Formula; Symmetry; Case; Method; Remark; Result
amorphous In-Ga-Zn oxide (In:Ga:Zn = 1:4:1); -; "O atom (bonded to 3 Ga; 2.63 Å from the defect) at interstitial H (charge -1; as H on metal; nearest metals Ga at 1.6 Å, Ga at 2.2 Å, Ga at 3.2 Å, Ga at 3.3 Å and In at 3.4 Å)"; HSE06 on r²SCAN geometries; "such values missed their lab check; a learned potential made the glass; usually not the lowest form at this charge; includes a lasting rearrangement of the glass"; ¹⁷O C_Q 4.88 MHz
Ta5B6; Cmmm; -; r²SCAN+rVV10//rev-vdW-DF2; not checked against measurements; formation energy -0.86 eV atom⁻¹
neutral complex [Al(HO2)3(H2O)3] in water; -; "octahedral, singlet, ligand bound by 3 O, protonated at O ×3; ligand, in any protonation state: peroxide"; B3LYP-D4/C-PCM with no outer waters; -; "O–H distance for the bond involving the most positive hydrogen atom 0.971 angstrom; zero-point vibrational energy 338.5 kJ/mol; number of atoms directly bonded to the aluminum atom 6"
Zr_W in free-standing monolayer 2H-WS2; -; -; DFT-HSE06; not checked against measurements; E_form (neutral, hcp Zr and bcc W references) -0.39 eV
a-InGaZnO (In:Ga:Zn = 1:3:2); -; In atom (bonded to 6 O at 2.08 to 2.28 Å), defect-free, quenched sample 4; DFT-r2SCAN; "such values missed their lab check, which had only other elements; a learned potential made the glass"; "C_Q(¹¹⁵In) -221 MHz; EFG tensor asymmetry 0.61"
the transition state of the gas-phase protolysis Mo(CH2CHCH2)Cp(CO)2 + HCl → MoCpCl(CO)2 + CH3CHCH2; -; singlet path, step 1 of 2; ωB97X-D3(BJ); -; "imaginary frequency ν‡ (absolute value) 466 cm-1; length of the additional Mo-H bond between the two reactants 2.14 angstrom; Mo-H Mayer bond order (extra bond between the reactants) 0.19; net Hirshfeld charge on the first reactant moiety 0.47 e"
gaseous CF3; -; name: trifluoromethyl radical; B2GP-PLYP-D3(BJ)//ωB97X-D3(BJ); not checked against measurements; "vertical ionization potential 11.18 eV; EA (vertical) 0.42 eV; anion VDE 2.95 eV"
CH3C(CH2)NC(CH3)NC(CH3)CH3 adsorbed on Ni-terminated δ-Ni2Si(100) (axes b < a < c); -; -; rev-vdW-DF2; -; "ZPE change on adsorption 0.03 eV; net charge of the adsorbed species by Bader analysis -0.94 e; change in work function due to adsorption of one adsorbate per 1.57 nm² -0.88 eV; harmonic ν_max of the adsorbate 3113 cm-1"
As1 Ga1; F-43m, No. 216; 90-degree Shockley partial, Burgers vector 1/6⟨112⟩, line along ⟨110⟩, glide plane (111), core structure: glide set, with the single-period reconstruction, dipole array with cores 20 Å apart; DFT-r2SCAN; not checked against measurements; "min. ΔV_Voronoi/V_bulk, As core -5.7 %; maximum change in atomic Voronoi volume relative to bulk at the As core 6.2 %"
an adatom of Au on free-standing monolayer 2H-WSe2; -; -; DFT-HSE06; not checked against measurements; binding energy of the free neutral atom to the sheet (positive if bound) 0.41 eV
P1 Ta1; I41md, No. 109; unsupported (100) film with a thickness of 0.5 nm, made, 3 atomic layers; PBEsol on rescaled r²SCAN geometries; -; "highest atom-resolved magnetic moment 0.19 Bohr magnetons; algebraically smallest magnetic moment on any atom (largest moment defined as positive) -0.01 Bohr magnetons; net total of the atom-resolved magnetic moments (12-atom cell) 0.44 Bohr magnetons"
an extra F atom in amorphous MoN; -; mean over cells; r²SCAN on a learned potential's geometries; a learned potential made the glass; mean hop length along the easiest endless path 1.3 Å
diamond cubic Si; Fd-3m, No. 227; complex formed by a substitutional Ge dopant and a H interstitial defect, charge -1, C3v symmetry; PBEsol at r²SCAN's lattice; -; defect bond length d_H-Si from a single-k-point calculation in the 64-site supercell 1.672 angstrom
aqueous conversion of [CuBr(H2O)4]⁺ (square pyramidal, doublet) to [CuBr(H2O)5]⁺ (octahedral, doublet); -; balanced by liquid water; ωB97M-V/SMD//B3LYP-D4 with no outer waters; not checked against measurements; standard Gibbs free energy change at 25 °C 5.0 kJ/mol
aqueous oxidation of the Ge-Ge bond of Ge(GeH3)(SiH3)(OH)-GeH3 (a cluster model of SiGe) by HO2⁻; -; 3 further explicit waters, etchant at 1 mol/L, one-step oxidation; LC-ωPBE-D3(BJ)/SMD//B3LYP-D4; "this method missed its lab check; the change with temperature is unreliable; ωB97M-V's barriers for Ge and SiGe are far above those from measured etch rates"; log10(k_Eyring/s⁻¹) per bond at 80 °C with 1 mol/L etchant -4.6
amorphous ternary oxide containing indium and zinc in a mole ratio of 1 to 5; -; "O atom (bonded to 1 In and 3 Zn; 3.94 Å from the defect) at an O vacancy (charge 0; the missing O was bonded to 3 In; nearest metals In at 1.8 Å, In at 1.9 Å, In at 2.3 Å, Zn at 3.1 Å and Zn at 3.2 Å)"; DFT-r2SCAN; "such values missed their lab check; a learned potential made the glass"; "¹⁷O C_Q -2.72 MHz; EFG tensor asymmetry 0.75"
a-InGaZnO4 (cooling rate 270 K/ps); -; "In atom (bonded to 6 O; 3.86 Å from the defect) at an O vacancy (charge +2; the missing O was bonded to 1 In and 3 Zn; nearest metals Zn at 1.9 Å, Zn at 2.1 Å, In at 2.6 Å, Zn at 2.9 Å and Ga at 3.3 Å)"; LAK on r²SCAN geometries; "such values missed their lab check, which had only other elements; a learned potential made the glass; includes a lasting rearrangement of the glass"; C_Q(¹¹⁵In) -97 MHz
p(2×1)-O/Mo(110) (0.5 ML, threefold hollow); -; "C atom (in C5HF6O2; bonded to H and 2 C) of reacted hexafluoroacetylacetone (enol) (split into C5HF6O2 (on Mo) and H (on O)), coverage 0.89 per nm²"; r²SCAN ΔSCF on r²SCAN+rVV10 geometries; "its lab check passed, but had no case like this; other products may be lower"; binding energy Eb of the carbon 1s level with respect to the Fermi energy after calibration to one experimental line 284.17 eV
2H-MoSe2; P63/mmc, No. 194; substitutional Cl impurity at the Se site; DD-RSH-CAM; "not converged with the cell's size; a charge may not be stable; this method missed its lab check"; "transition level ε(0/-) measured from the VBM 1.32 eV; transition level ε(0/-) measured down from the CBM 0.07 eV"
rhombohedral Sb2Te3; R-3m, No. 166; substitutional Cr impurity at the Sb site; DD-RSH-CAM; "a further charge may be stable; this method missed its lab check"; "max. stable charge state q 0.00 e; minimum stable charge q_min -1 e"
gaseous [ZrH4]2; -; -; PBE0-D3(BJ); -; "min. d(Zr-H) (central atom–ligand) 1.837 angstrom; max. Zr-H bond length (central atom to ligand) 2.039 angstrom; q_IAO of the central Zr 1.06 e; central-atom Zr charge from Bader charge analysis 2.12 e; intramolecular distance between the two central atoms 3.055 angstrom"
bare Mo(110) against amorphous Si3N4 having 4.3 NH2 and 4.3 NH sites per nm²; -; "initial uptake of MoCl5 after the inhibitor C6H6 (100 Pa; a layer with a one-molecule gap in each cell wherever it stays), precursor at 10 Pa"; transition-state theory on r²SCAN+rVV10 (no better than guessing on published processes); "this method missed its lab check on sticking probabilities; first steps on ideal surfaces, not a film's selectivity; one patch of a glass that a learned potential made; the slab has a lower form; this approach missed its lab check on selectivity; uptake on Mo(110) may be too high; uptake on Si3N4 may be too high"; "log10(R_Mo(110)/R_Si3N4) for uptake at 250 °C 0.0; log10(R_Mo(110)/R_Si3N4) for uptake at 400 °C 0.1; log10(R_Mo(110)/R_Si3N4) for uptake at 550 °C 0.5"
chd adsorbed on Si-terminated hexagonal MoSi2(10-11); -; chd: 1,3-cyclohexadiene; r²SCAN+rVV10//rev-vdW-DF2; the same calculation in rev-vdW-DF2 missed its lab check; "Ead (negative = bound) -1.69 eV; formation energy relative to CH4(g) and H2(g) 5.71 eV"
the gas-phase dissociative electron attachment e⁻ + SnEt2Cl → SnEtCl⁻ + C2H5; -; -; PBE0-D3(BJ)//ωB97X-D3(BJ); not checked against measurements; reaction threshold energy from thermochemistry at 0 K -0.01 eV